With LDA, we obtain for MnAsSe4 (space group P-1) a theoretical band gap of 0.00 eV.
Calculations on ordered CaAuAs0.75P0.25 (space group Cm) with MN12-SX yield a theoretical band gap of 0.00 eV.
Calculations on Mo2Si3C5 (space group R3m) (-1% biaxial strain in the (0001) plane) with PBEsol+DMFT yield a theoretical band gap of 0.00 eV.
Calculations on ordered Mg0.5Hg0.5Te (space group Pmn21) (at 1 GPa) with DD-PBE0 yield a theoretical band gap of 1.34 eV.